Calculated properties

Formula	Symmetry	Theory	Remark	Result
ZnNi$_2$CoSc$_4$	No. 166	r2SCAN	metallic, and in good metals electrons carry most of the heat	Pugh ratio (K/G) 1.85; v$_l$ 5.65 km s⁻¹; shear sound velocity 3.16 km s⁻¹; average speed of sound 3.52 km s⁻¹; Debye temperature θ$_D$ 413 K; κ$_{ph}$,min 1.0 W/(m·K)
FeCo$_2$Cl$_6$	No. 72	r²SCAN+U+rVV10	-	average spin moment per Co atom including induced moments 3 μ_B; average spin moment per Fe atom including induced moments 4 μ_B